{"formula": "iron ditelluride (FeTe2)", "sg": "P-3m1, no. 164", "xc": "rev-vdW-DF2", "largest site-resolved magnetic moment [μ_B]": 1.52, "magnetic polarization J [T]": 0.00, "absolute spin polarisation at the Fermi level [%]": 0.00, "ferromagnetic stabilization energy relative to the lowest competing magnetic order [meV per magnetic atom]": -37}
{"formula": "YCr2ZrO6", "sg": "P21, no. 4", "case": "(100) slab", "xc": "DFT-r2SCAN", "IP [eV]": 3.51}
{"formula": "Hg3Cd4Te6I2", "sg": "P3m1, no. 156", "xc": "r2SCAN+rVV10", "crystallographic density Dx [g/cc]": 6.44, "decomposition energy ΔEd (compound minus competing phases) [meV per atom]": 44, "cohesive energy (E_coh) [eV atom⁻¹]": 2.07}
{"formula": "zinc tin antimonide (ZnSnSb2)", "sg": "R3m, no. 160", "case": "temperature: 300", "xc": "scattering in proportion to the density of states in r2SCAN with spin-orbit coupling", "Seebeck coefficient α (no doping, 300 K, 1/τ ∝ DOS) [μV K⁻¹]": -26}
{"formula": "GaTi4SbO12", "sg": "Immm, no. 71", "xc": "r2SCANh", "mean atomic volume [Å³/atom]": 10.4}
{"formula": "CdZnB2As4", "sg": "I-42m, no. 121", "xc": "r2SCAN+rVV10", "bulk modulus K [GPa]": 92}
{"formula": "W2FeAl2Si4", "sg": "I4/mmm, no. 139", "xc": "DFT-r2SCAN", "G [GPa]": 144, "Young's modulus (Y) [GPa]": 345}
{"formula": "CrMn4B3", "sg": "I4/mcm", "xc": "DFT-r2SCAN", "G [GPa]": 155, "Young's modulus (Y) [GPa]": 370}